Computed values

SiO2(101) (α-cristobalite, single SiOH: 4.9 nm⁻²), I atom (in H2IO3Si; bonded to Si; accepting an H bond from O) of the adsorbed product of the step O-SiH2I* + O3 → O-SiHI(OOOH)* (earlier: SiH2I2 binds at O-H and loses I as HI), coverage = 0.61/nm2 by HSE06 ΔSCF on r2SCAN+rVV10 geometries (remark: its lab check passed, but had no case like this; the product may have lower forms) -> I 3d5/2 BE (vs. E_vac of the adsorbate-free surface, one-point calibration to experiment) 626.55 eV
wet-etch step in which H3PO4 in water breaks the Ge-O bond of Ge(OH)3-OSiH3 (cluster model of the oxide formed on SiGe), associative pathway, 2 additional explicit waters, etchant concentration 1 mol/L by ωB97M-V/C-PCM//B3LYP-D4 (remark: this method missed its lab check) -> ΔG of the reactant complex vs. separated reactants (25 °C) 26.5 kJ/mol, free energy of the Ge–O bond-forming transition state TS1 relative to the isolated reactants at 25 °C 9.0 kJ/mol, relative Gibbs energy of intermediate 1 (adduct, 25 °C, separated reactants = 0) -4.4 kJ/mol, relative free energy at 25 °C of the adduct formed as the second intermediate, with the sum of the isolated reactants set to zero 36.9 kJ/mol, G_rel of the 3rd TS (Ge-O bond-breaking step, T = 25 °C, zero at isolated reactants) 33.4 kJ/mol, relative free energy of the product complex (PC) at 25 °C, with the sum of the isolated reactants set to zero 16.1 kJ/mol
cleavage of Hf–O in Hf(OH)3–OTi(OH)3 by HF and H3O⁺ (aq.), doped or mixed HfO2 cluster model, pathway with the new ligand coordinating to the metal first, 3 additional explicit waters, preformed etchant complex at 1 mol/L by PBE0-D3(BJ)/SMD//B3LYP-D4 (remark: this method missed its lab check; includes the metal's uptake of water; the metal may hold too few waters; forms with a further bridge, which can be much lower, were left out) -> ΔG of the reactant complex vs. separated reactants (25 °C) -70.1 kJ/mol, ΔG of the second intermediate vs. separated reactants (bond intact, new ligand other than H2O on the metal, 25 °C) -99.9 kJ/mol
SrO-terminated tetragonal SrTiO3(001), initially bare, with 5.0 O per nm² each replaced by 2 Cl, reaction O(surface) + 2 HCl(g) → 2 Cl(surface) + H2O(g), surface unit cell of 1.21 nm² by HSE06//r2SCAN+rVV10 (remark: not checked against measurements; a rebuilt layer, which a real surface needn't reach) -> coverage-averaged reaction energy, 0 → this coverage -2.43 eV, ΔEr averaged over the coverage interval starting at 2.5 nm⁻² and ending at this coverage -1.78 eV
rock salt ZnO with Ca on 16.7% of the cation sites, stress-free, one quasi-random Zn40Ca8O48 cell by r2SCAN+rVV10 (remark: this method missed its lab check) -> energy referenced to the wurtzite polymorph 79.8 meV per formula unit
amorphous phase of In-Ga-Zn-O with 2:1:2 cation stoichiometry, O atom (bonded to 1 Ga and 3 Zn; 3.04 Å from the defect) at an O vacancy holding two H (charge 0; as two H on metals; the missing O was bonded to 1 In, 1 Ga and 1 Zn; nearest metals Ga at 1.7 Å, Zn at 2.1 Å, In at 2.2 Å, Zn at 3.4 Å and Ga at 3.5 Å) by LAK on r2SCAN geometries (remark: such values missed their lab check; a learned potential made the glass) -> ¹⁷O NMR quadrupolar coupling parameter C_Q 2.80 MHz
aqueous cleavage of the Ga-O bond of Ga(OH)2(H2O)-OSn(OH)3 (a cluster model of an oxide of In, Ga, Zn or Sn, such as IGZO or ITO) by acid hydrolysis with H3O⁺, hydrolysis in 1 M etchant with 3 extra explicit solvent waters by LC-ωPBE-D3(BJ)/SMD//B3LYP-D4 (remark: this method missed its lab check; includes the metal's uptake of water; the metal may hold too few waters; forms with a further bridge, which can be much lower, were left out) -> Gibbs free energy of the TS relative to separated reactants, Ga-O cleavage with H transfer, at 25 °C -21.2 kJ/mol, relative free energy of the product complex (PC) at 25 °C, with the sum of the isolated reactants set to zero -55.2 kJ/mol
A-type lanthanum sesquioxide, Si_La, charge 0, spin 1/2, about Cs symmetry, nucleus: La with 7 O at 2.35 to 2.76 Å, 4.06 Å from the atom with the most spin, mean of 2 alike by r2SCAN on HSE06 geometries (remark: hardly checked against measurements for such a metal; this charge is never the stable one; probably depends on the cell's size; the orbital term is left out, and may be large; the isotropic part lacks core polarization) -> isotropic HFCC for lanthanum-139 12.4 MHz, anisotropic ¹³⁹La hyperfine coupling constant b (A∥ = a + 2b) -0.23 MHz
cubic In3AlAs4 in No. 215, Sc_Al, atomically ordered alloy by DD-RSH-CAM -> sole stable charge state 0.00 e
Ag at the Σ5 (310)[001] symmetric tilt boundary in body-centred cubic Mo, occupying Mo lattice sites, 1.27 solutes per nm² by PBEsol + Landauer transport (remark: the same calculation in r2SCAN missed its lab check on pure metals' clean boundaries; may not be converged) -> change in specific resistance relative to the clean grain boundary 0.18 fΩ m², resistance–area product (RA) 0.818 fΩ m², 1 − T̄ (T̄ = mean electron transmission probability) 50.9 %, specific Landauer conductance (per unit area) 0.6220 ×10¹⁵ S/m²
oxidative reaction between the HO2⁻ ion and the Si–H bond of Si(SiH3)3–H (a molecular model of silicon) in aqueous medium, one-step oxidation, [etchant] = 1 M, 6 extra explicit H2O by ωB97M-V/C-PCM//B3LYP-D4 (remark: this method missed its lab check) -> ΔG of the reactant complex vs. separated reactants (25 °C) 28.7 kJ/mol, relative free energy of the product complex (PC) at 25 °C, with the sum of the isolated reactants set to zero -404.7 kJ/mol
zinc atom replacing iridium at the Σ3 [1-10](112) symmetric tilt grain boundary in IrAl of CsCl type, Γ = 1/0.88 atoms/nm² by r2SCAN (remark: not checked against measurements) -> solute-induced change in the work of separation per solute atom in the Rice-Wang model, lowest-energy site on either fracture surface (negative = embrittling) -1.56 eV, W_sep(segregated) − W_sep(clean), solute at the lowest-energy site on either fracture surface -0.28 J/m², free-surface segregation energy ΔE_seg^FS in IrAl, relative to the solute on a substitutional bulk site, for the most stable site on either fracture surface (negative = segregation favored) -2.43 eV
Ir(C2H4)2(acac) adsorbed on Ir(211) precovered with 7.7 O per nm², 1.82 nm² cell, acac: acetylacetonate by rev-vdW-DF2 -> net atoms-in-molecules (AIM) charge of the adsorbate 0.76 e, ΔWF on adsorption -1.48 eV, harmonic ν_max of the adsorbate 3134 cm-1
wurtzite GaN in P63mc, Be on Ga's site next to Ca on Ga's site, charge -1, spin 1/2, about C1 symmetry by DD-PBE0 on HSE06 geometries -> total spin population on the Be atoms -0.01 electrons, total spin population on the Ca atoms 0.05 electrons, total spin population on the Ga atoms 0.00 electrons, total spin population on the N atoms 0.96 electrons
the reaction CHCHCCHC* → CHCHCCC* + H* on Al/Cu-terminated η2-CuAl(001) (axes b < c < a) by harmonic transition-state theory on rev-vdW-DF2 (remark: this method missed its lab check on barriers) -> log₁₀ of the forward rate constant kf (s⁻¹) at 200 °C -1.6, log₁₀ of the forward rate constant kf (s⁻¹) at 300 °C 1.0, log₁₀ of the forward rate constant kf (s⁻¹) at 400 °C 2.9, log10 of the reverse rate coefficient in s⁻¹ per surface site at 300 °C, for unit coverages of the reacting species 3.3
F_O defect in a-In-Ga-Zn-O with a cation ratio of In:Ga:Zn = 2:1:1 by HSE06 (relaxed in HSE06) (remark: a learned potential made the glass; not checked against measurements) -> standard deviation over sites of the Fermi level, counted upwards from the conduction band minimum, at which the ion takes two electrons and parts into a neutral O vacancy and a distant ion (charge +1) 0.11 eV
tetragonal Ta4N5 in No. 87, migration of the hafnium interstitial by r2SCAN -> hafnium Bader net charge in the minimum-energy state 2.27 e, μ(Hf) in the lowest-energy state 0 μ_B, defect relaxation volume in the ground state 10.1 Å3, minimum Hf-N distance in the ground state 2.15 Å
CH3OH* → CH3* + OH* on the Ru(10-15) surface with 1.8 PhEt nm⁻² preadsorbed, 1.69 nm² cell, PhEt: ethylbenzene by optB88-vdW//rev-vdW-DF2 (remark: not checked against measurements) -> surface reaction energy ΔE, each adsorbate in its own cell -1.24 eV
reaction Rh(EtCp)(chd)(g) + 69/2 O3(g) → Rh(s) + 13 CO2(g) + 69/2 O2(g) + 17/2 H2O(g), chd: 1,3-cyclohexadiene by rev-vdW-DF2 (remark: this method missed its lab check, putting depositions too far uphill) -> ΔE_rxn (electronic) -116.89 eV, ΔG_rxn (200 °C, each gas at 1 bar) -130.57 eV, ΔG_rxn (300 °C, each gas at 1 bar) -133.55 eV, ΔG_rxn (400 °C, each gas at 1 bar) -136.45 eV
Ga-Zn-O in the amorphous phase (Ga:Zn at. ratio 2:1), O atom (neighbours Ga at 1.86 Å (which has 4 O), Ga at 1.90 Å (4 O), Ga at 1.92 Å (2 O); 2.77 Å from the defect) at an O vacancy holding one H (charge 0; as H on metal; the missing O was bonded to 2 Ga and 1 Zn; nearest metals Zn at 1.7 Å, Ga at 2.1 Å, Ga at 2.5 Å, Ga at 3.0 Å and Ga at 3.2 Å) by HSE06 on r2SCAN geometries (remark: a learned potential made the glass; it may ionize in a larger cell; this form is never the stable one in HSE06) -> s-orbital spin population in the atom's PAW sphere 0.007 electrons, p-orbital spin population in the atom's PAW sphere 0.040 electrons
In-Ga-O in the amorphous phase (In:Ga at. ratio 1:2), O atom (neighbours Ga at 1.93 Å (which has 5 O), Ga at 2.04 Å (5 O), In at 2.28 Å (6 O), In at 2.32 Å (6 O)), quenched sample no. 4, free of defects, convolved with a 1 eV broadening function, energies calibrated on the observed peak of ZnO by r2SCAN with a full core hole (remark: such values missed their lab check; a learned potential made the glass) -> E_onset (O K-edge, σ = 0.25 Mb) 532.34 eV, center of gravity of the O K-edge absorption from 528 to 548 eV 538.32 eV, O K-edge XANES peak energy (peak 1 of 3) 534.0 eV, hν at the 2nd of 3 O K-edge absorption maxima 538.1 eV, O K-edge XAS peak energy E_peak (3rd of 3) 545.9 eV
unsupported 6-cation-layer (111) slab cleaved from ferroelectric o-ZrO2 (Pca21), polar axis c, with 1 × (OH⁻ added on the positive face and H⁺ added on the negative face), doped with 2 N for O and 1 O vacancy per 46 Å² cell, dopants in the middle layers by r2SCAN+rVV10 (remark: not checked against measurements; the doped film is only metastable) -> mean Δ bond vector, doped vs undoped, cation layer 1 from the positive end of the polarization 0.03 Å, mean Δ bond vector, doped vs undoped, cation layer 2 from the positive end of the polarization 0.14 Å, mean Δ bond vector, doped vs undoped, cation layer 3 from the positive end of the polarization 0.60 Å, mean Δ bond vector, doped vs undoped, cation layer 4 from the positive end of the polarization 0.35 Å, mean Δ bond vector, doped vs undoped, cation layer 5 from the positive end of the polarization 0.09 Å, mean Δ bond vector, doped vs undoped, cation layer 6 from the positive end of the polarization 0.02 Å
cubic cobalt monosilicide (CoSi) in No. 198, Cl_i, at 1 bar Cl2, assuming no compound formation by PBEsol on rescaled r2SCAN geometries (remark: not checked against measurements; the small cell strains the interstitial, raising its energy) -> log10 of the chlorine solubility (atoms per host atom) at 100 °C -116.8, log10 of the chlorine solubility (atoms per host atom) at 400 °C -67.0, log10 of the chlorine solubility (atoms per host atom) at 800 °C -43.8
Ga-Zn-O in the amorphous phase (Ga:Zn at. ratio 5:1), Ga atom (with a share of the trapped electrons; neighbours O at 1.86, 1.86 and 1.91 Å; nearest metal Ga at 2.40 Å; 1.43 Å from the defect) at an O vacancy (charge 0; the missing O was bonded to 3 Ga; nearest metals Ga at 1.4 Å, Ga at 1.6 Å, Ga at 2.6 Å, Ga at 3.3 Å and Ga at 3.3 Å) by r2SCAN (remark: a learned potential made the glass; includes a lasting rearrangement of the glass) -> sphere-projected s population difference for the same atom (defective minus defect-free) 0.09
In-Ga-O in the amorphous phase (In:Ga at. ratio 1:5), O atom (bonded to 1 In and 2 Ga; 3.45 Å from the defect) at an O vacancy (charge +2; the missing O was bonded to 3 Ga; nearest metals Ga at 2.1 Å, Ga at 2.5 Å, Ga at 2.8 Å, Ga at 3.1 Å and Ga at 3.2 Å) by LAK on r2SCAN geometries (remark: such values missed their lab check; a learned potential made the glass; the sign means little, as η is near 1) -> ¹⁷O NMR quadrupolar coupling parameter C_Q 4.89 MHz
the aqueous cleavage of the Si-Si bond of SiF3-Si(OH)3 (a cluster model of silicon) by F⁻, 3 further explicit waters, etchant at 1 mol/L, an alternative to the lowest path found, associative path by r2SCAN-D4/SMD//B3LYP-D4 (remark: this method missed its lab check; rough, as a constrained structure stands in for a saddle) -> Gibbs free energy of activation ΔG‡ at 25 °C for the greatest climb from the reactants or any previously reached minimum 102.1 kJ/mol
[WO2(C2H3O2)2(OH)(H2O)]⁻ in aqueous solution, distorted octahedral, singlet, ligand bound by 2 carboxyl O; ligand, in any protonation state: acetate by ωB97M-V/SMD//B3LYP-D4 with no outer waters -> smallest W–O_carboxyl WBI 0.32, largest tungsten–carboxyl oxygen Wiberg bond order 0.49, WBI_min(W–O_oxo) 1.65, maximum tungsten–oxo bond order (Wiberg) 1.66, W-OH bond order (Wiberg) 0.86, W–O(water) Wiberg bond order 0.19
cubic MgZn3Se4 in No. 215, B_i, atomically ordered alloy by DD-RSH-CAM (remark: a lower state may be missing; this method missed its lab check) -> highest thermodynamically stable charge state 3 e, lowest stable charge state q -1 e
interfacial Nb in the Ir(111)/Ti-TiN(111) coincidence interface (Ti-terminated TiN), one solute per 1.02 nm² of interface, lattice-matched at 16:13 surface cells with a 13.9° twist, mismatch strain of 0.8% and 0.8% taken up by TiN by PBEsol (remark: the same calculation in r2SCAN missed its lab check; an idealized interface, with no sites tried inside the TiN; the conductor would break within itself first) -> Rice-Wang change in work of separation per solute atom, solute on the TiN fracture surface (negative if embrittling) 3.76 eV
third saddle point on the path by which the H2F3⁻ anion cleaves the Si–N bond of the silicon nitride model compound Si(NH2)3-NH2 in water, 3 further explicit waters, etchant at 1 mol/L, associative path; at this point: Si-N breaks by ωB97M-V/SMD//B3LYP-D4 -> Wiberg bond index of the Si–N bond to the leaving group 0.04, intrinsic atomic orbital (IAO) charge on the Si center 1.89 e, q_IAO(leaving N) -0.88 e
orthorhombic dinickel silicide (Ni2Si) in No. 62, Li_Si, chemical-potential range limited by precipitation of the pure elements or by vacancies forming spontaneously, without other compounds as competing phases by r2SCAN (remark: not checked against measurements) -> heat of solution of bulk lithium at the Ni-rich limit -0.62 eV, heat of solution of bulk lithium at the Si-rich limit 0.96 eV
orthorhombic palladium monosilicide (PdSi) in No. 62, free-standing 1.23 nm thick (001) film, 16-atomic-layer slab, both surfaces Si-terminated, unrelaxed spacing of 0.73 Å to the subsurface Pd layer, T = 300 K, transport along [100] by RPBE on rescaled r2SCAN geometries (remark: not checked against measurements) -> Sharvin conductance per unit width 6.03 G₀/nm, G_ballistic/A 0.376 ×10¹⁵ S/m², specific ballistic conductance (G/A) divided by its bulk value 0.648, σ/σ_bulk (same constant τ) 0.389